DFT results

## gas-phase oxidative addition Ru(cod)(CO)2 + H2O → RuH(cod)(OH)(CO)2, cod: 1,5-cyclooctadiene
ωB97X-D3(BJ) results
S(products) − S(reactants) at 298 K and 1 bar: -155.8 J/(mol K)
zero-point energy difference (products minus reactants): 6.9 kJ mol⁻¹

## gas-phase SiH2Cl2 activation by NiCl2 through oxidative addition to yield NiH(SiHCl2)Cl2
ωB97X-D3(BJ) results
remark: spin-contaminated; a species has a lower, rearranged form; a species is a high-lying singlet, not what would really form
S(products) − S(reactants) at 298 K and 1 bar: -133.5 J/(mol K)
zero-point energy difference (products minus reactants): -7.3 kJ mol⁻¹

## gas-phase reaction HfCpCl3 + Si(OCH3)(OSiH3)3 → Hf(CH3O)CpCl2 + SiCl(OSiH3)3, second reactant: a molecular model of a methoxy group; surface modeled: silica
ωB97X-D3(BJ) results
S(products) − S(reactants) at 298 K and 1 bar: -5.2 J/(mol K)

## gas-phase oxidative addition Ru(Me-amd)2(CO) + SiH2Cl2 → Ru(Me-amd)2(SiH2Cl)Cl(CO), Me-amd: N,N'-dimethylacetamidinate
ωB97X-D3(BJ) results
remark: a species has a lower, rearranged form; the bond is only partly broken in the product
S(products) − S(reactants) at 298 K and 1 bar: -209.2 J/(mol K)
zero-point energy difference (products minus reactants): 12.7 kJ mol⁻¹

## gas-phase protolysis Si(CH3)3(N(CH3)2) + CH3C(O)OH → Si(CH3)2(N(CH3)2)(OC(CH3)(O)) + CH4
ωB97X-D3(BJ) results
S(products) − S(reactants) at 298 K and 1 bar: -35.5 J/(mol K)
zero-point energy difference (products minus reactants): -2.0 kJ mol⁻¹

## gas-phase reaction between Ta(CH3O)5 and atomic F yielding Ta(CH3O)4(HCHO) and HF by abstraction
ωB97X-D3(BJ) results
S(products) − S(reactants) at 298 K and 1 bar: 22.6 J/(mol K)
zero-point energy difference (products minus reactants): -13.7 kJ mol⁻¹

## gas-phase reaction (C5H5)Ta(CO)4 + HI → TaI(CO)4 + C5H6
ωB97X-D3(BJ) results
S(products) − S(reactants) at 298 K and 1 bar: 21.7 J/(mol K)
zero-point energy difference (products minus reactants): 9.3 kJ mol⁻¹

## reaction Nb(N(CH3)2)5(g) + Si2H6(g) → Nb(N(CH3)2)4(SiH3)(g) + SiH3N(CH3)2(g)
ωB97X-D3(BJ) results
S(products) − S(reactants) at 298 K and 1 bar: 37.8 J/(mol K)
zero-point energy difference (products minus reactants): 2.5 kJ mol⁻¹

## gas-phase conversion of GeCl3F to GeCl2F2 via protonolysis by HF with release of HCl
ωB97X-D3(BJ) results
S(products) − S(reactants) at 298 K and 1 bar: 5.8 J/(mol K)
zero-point energy difference (products minus reactants): -4.0 kJ mol⁻¹

## bimolecular gas-phase exchange Ir(CH2CHCH2)(CO)3 + Zn(C2H5)2 → Ir(C2H5)(CO)3 + Zn(CH2CHCH2)(C2H5)
ωB97X-D3(BJ) results
S(products) − S(reactants) at 298 K and 1 bar: 37.4 J/(mol K)
zero-point energy difference (products minus reactants): -2.8 kJ mol⁻¹

## gas-phase addition reaction of CrO2Cl2 with HI giving CrO(OH)Cl2I
ωB97X-D3(BJ) results
remark: hybrids probably favor this open-shell state too much
S(products) − S(reactants) at 298 K and 1 bar: -121.0 J/(mol K)
zero-point energy difference (products minus reactants): 13.7 kJ mol⁻¹

## gas-phase reaction of Rh(Me-amd)(CO)2 with Cl2 by oxidative addition to form Rh(Me-amd)Cl2(CO)2, Me-amd: N,N'-dimethylacetamidinate
ωB97X-D3(BJ) results
remark: a species has a lower, rearranged form; the path may end in a higher isomer of the product
S(products) − S(reactants) at 298 K and 1 bar: -158.9 J/(mol K)
zero-point energy difference (products minus reactants): 6.0 kJ mol⁻¹

## gas-phase reaction of Cp2WH2 with BCl3 to give Cp2W(H)Cl and BHCl2
ωB97X-D3(BJ) results
S(products) − S(reactants) at 298 K and 1 bar: 11.9 J/(mol K)
zero-point energy difference (products minus reactants): 3.8 kJ mol⁻¹

## gas-phase reaction Mo(MeCp)(CO)(NO) + C6H5OH → MoH(OC6H5)(MeCp)(CO)(NO), second reactant: a molecular model of a phenolic hydroxyl; surface modeled: an oxidised carbon mask, or a resist
ωB97X-D3(BJ) results
remark: the path may end in a higher isomer of the product
S(products) − S(reactants) at 298 K and 1 bar: -187.1 J/(mol K)
zero-point energy difference (products minus reactants): -4.1 kJ mol⁻¹

## gas-phase abstraction Al(CH3CH(CH3)O)(CH3)2 + H → Al(CH3C(CH3)O)(CH3)2 + H2
ωB97X-D3(BJ) results
S(products) − S(reactants) at 298 K and 1 bar: 22.0 J/(mol K)
zero-point energy difference (products minus reactants): -10.3 kJ mol⁻¹

## gas-phase reaction between Zn(C2H5)2 and atomic O yielding Zn(CH3CH)(C2H5) and OH by abstraction
ωB97X-D3(BJ) results
S(products) − S(reactants) at 298 K and 1 bar: 39.5 J/(mol K)
zero-point energy difference (products minus reactants): -12.8 kJ mol⁻¹